| Compound | Space group | Functional | Result |
|---|---|---|---|
| tetragonal Mg2VO4 | No. 141 | DFT-r2SCAN | calculated min. direct gap 0.24 eV |
| orthorhombic ZrSnTe4 | No. 36 | DFT-HSE06 | calculated min. direct gap 0.70 eV; calculated E_gap with SO coupling 0.50 eV |